First-principles data

the reaction Rh(C2H4)(g) + e⁻ → Rh⁻(g) + C2H4⁺(g) + e⁻ was studied in PBE0-D3(BJ)//ωB97X-D3(BJ) (remark: not checked against measurements; an atom's spin-orbit lowering may be too small), where its thermochemical threshold energy at 0 K equals 11.09 eV.
the elementary step RuH(PF3)4* + * → RuH(PF3)3* + PF3* on Al-terminated RuAl(100) was studied in harmonic transition-state theory on optB88-vdW//rev-vdW-DF2 (remark: the same calculation in rev-vdW-DF2 missed its lab check on barriers; an adsorbate has partly split), where its log10 of the backward rate constant in s⁻¹ (300 °C, per site at unit coverages) equals -14.7.
Within HSE06 ΔSCF on r²SCAN+rVV10 geometries, a C atom (in C7H6O; bonded to H, O and C, and to O of the surface) of reacted benzaldehyde (inserted into a surface Si-O bond) on dried a-SiO2 with strained, exposed Si atoms and 1.4 free OH groups per nm² (coverage 0.69 per nm²) (remark: not checked against measurements; one small patch, and a learned potential made the glass; the surface is metastable, as it has a lower form; other products may be lower) is found to have a core-level C 1s binding-energy shift (relative to C bonded to H, O and C in gaseous benzaldehyde) of 0.69 eV.
Within rev-vdW-DF2, an adlayer of iPr-amd on Co/Si-terminated CoSi(100) (1.56 nm² cell, iPr-amd: N,N'-diisopropylacetamidinate) (remark: a forced packing, past saturation) is found to have a work function (2.6 per nm²) of 2.64 eV and a mean Bader charge per adsorbate (2.6 per nm²) of -0.76 e.
The reaction SiH2Cl* → SiHCl* + H* (decomposition of an adsorbed fragment; the group's H moves to a surface Si atom that is three or more bonds from its site, and its Si atom bonds to a surface Si atom that is two bonds from its site) at the two atoms of one dimer (Si-SiH2Cl and Si-Cl) on otherwise bare Si(001)-(2×1) with one C atom immediately beneath the site (2.36 nm² cell) was studied in r²SCAN+rVV10 (remark: not checked against measurements; other bonds change too), where its reaction energy equals -1.17 eV.
MoCl5 adsorbed on a full inhibitor layer of butylphosphonic acid (bound by BuPO3H2 → PC4H10O3* + ½ H2; 5.7 per nm²) on Ru (0001), bare (1.57 nm² cell) was studied in r²SCAN+rVV10 (remark: not checked against measurements; the adsorbed precursor is ionized, so this holds only at about one per cell; the reference layer relaxed to a lower form), where its molecular adsorption energy (negative if bound) equals -1.77 eV.
Within B3LYP-D4/C-PCM with 12 explicit outer waters, the aqueous [WO2(C9H6NO)(OH)(H2O)] complex (octahedral, singlet, ligand bound by 1 phenolic O and 1 ring N; ligand, in any protonation state: 8-hydroxyquinolinate) is found to have a number of hydrogen bonds accepted from the outer waters of 3.
One He atom in amorphous Ga2O3 (at one cell's lowest site, centred 2.44 Å from the nearest atom of the undisturbed glass, closest contact He to Ga 2.46 Å) was studied in rev-vdW-DF2 on r²SCAN+rVV10 geometries (remark: not checked against measurements; a learned potential made the glass), where its solution energy (from the free gas, negative if bound) equals 0.25 eV.
An O atom (bonded to 3 In; 3.74 Å from the defect) at an O vacancy holding one H (charge -1; as H on metal; the missing O was bonded to 2 In and 1 Ga; nearest metals Zn at 1.5 Å, In at 1.9 Å, Zn at 2.1 Å, Zn at 2.6 Å and Ga at 3.0 Å) in amorphous InGaZnO4 generated with a cooling rate of 270 K/ps was studied in r2SCAN (remark: not checked against measurements; a learned potential made the glass; metals trap two of the electrons, and in HSE06 such forms are almost never as stable as charge +1; includes a lasting rearrangement of the glass; without the cell's charged background, about 0.2 eV higher per unit of positive charge; with the core hole its sign may differ), where its initial-state O 1s binding-energy shift (relative to its element's mean in the defect-free film) equals -0.41 eV and its initial-state O 1s binding-energy shift (relative to the same atom without the defect) equals 0.06 eV.
Within a collision-limit estimate on ωB97M-V//PBE0-D3(BJ), the gas-phase reaction BCl2(SMe) → BCl2 + SMe (remark: not checked against measurements) is found to have a log10 of an upper bound on the high-pressure rate constant in s⁻¹ (200 °C) of -29.5, a log10 of an upper bound on the high-pressure rate constant in s⁻¹ (300 °C) of -21.1 and a log10 of an upper bound on the high-pressure rate constant in s⁻¹ (400 °C) of -15.2.
Within BEEF-vdW on rescaled rev-vdW-DF2 geometries, O diffusion toward the bulk at the Si-terminated CoSi2(111) surface (2.0 O atoms/nm², from its most stable site on the surface to that up to 2.58 Å deep) (remark: not checked against measurements; the thin clean slab is slightly more stable with its upper planes slid) is found to have an overall barrier (without zero-point energy) of 2.13 eV.
Within r2SCAN, W on Hf's site in monoclinic HfO2 in P21/c (net spin 2 μB at charge -2 and 1 μB at charge -3, in a metastable form at charge -2) (remark: one charge is never the lowest (negative U); the same atoms are lower as another defect) is found to have a mass-weighted displacement ΔQ between the charge states (-2/-3) of 8.82 amu^½ Å and a largest displacement of an atom between the charge states (-2/-3) of 1.19 Å.
Within transition-state theory on RPBE//r²SCAN+rVV10, the reaction Cl* + H* → HCl(g) (recombinative desorption) at two neighbouring top atoms (Si-Cl and Ge-H) on otherwise H-terminated Si(111) (1.15 nm² cell) (remark: r2SCAN+rVV10 missed its lab check on barriers; a state with two lone dangling bonds may have a lower, spin-polarized form; the products lie above the transition state; the saddle may be that of another motion) is found to have a log10 of the rate constant of crossing the barrier in s⁻¹ (400 °C) of -3.7, a log10 of the rate constant of crossing the barrier in s⁻¹ (600 °C) of 0.5, a log10 of the rate constant of crossing the barrier in s⁻¹ (800 °C) of 3.1 and a log10 of the rate constant of crossing the barrier in s⁻¹ (1000 °C) of 4.9.
Within HSE06 on r²SCAN+rVV10 geometries, polar orthorhombic (Pca21) Hf0.5Zr0.5O2 with Sc on 12.5% of the cation sites and Nb on 12.5% of the cation sites (stress-free, one quasi-random Hf12Zr12Sc4Nb4O64 cell, lowest unconstrained path found for polarization reversal in 32 formula units) is found to have a calculated band gap (at the transition state) of 4.72 eV.
The reaction P-O + H2O → P-OH + H-O of one molecule with one P-O bond in Si28B6P4O75 glass (a borophosphosilicate with Si, B and P in the atomic proportions 14:3:2) (mean over 3 typical bonds) was studied in r²SCAN on r²SCAN+rVV10 geometries (remark: barely checked against measurements; the glass is a bond-switching model; probably about 0.2 eV too low, to judge by coupled cluster on molecules; the H passes by way of another atom; at some sites a higher saddle may lie on the way), where its transition-state energy (relative to the free gas and the empty glass) equals 1.37 eV.
an extra Cu atom in borophosphosilicate glass with three B and two P to 14 Si (charge 0, mean over cells) was studied in HSE06 on r²SCAN geometries (remark: not checked against measurements; the glass is a bond-switching model), where its barrier to migrate 10 Å from its lowest site equals 1.10 eV.